Calculated properties

According to PBEsol ΔSCF on r²SCAN+rVV10 geometries, a surface Ru atom (bonded to H, O and 9 Ru; 1.1 Å below the adsorbate-free surface's top heavy atom; one of 3 alike) beside reacted SiH(NMe2)3 (split into C6H18N3Si (on O) and H (on Ru)) on Ru(0001)-(2×2) with 0.25 ML of O in hcp sites (areal coverage of 0.99 per square nanometer) (remark: its lab check passed, but had no case like this; other products may be lower) has a Ru 3d5/2 binding energy (referenced to the Fermi level, calibrated to one measured line) of 280.03 eV and a Ru 3d5/2 CLS relative to the substrate component of 0.04 eV.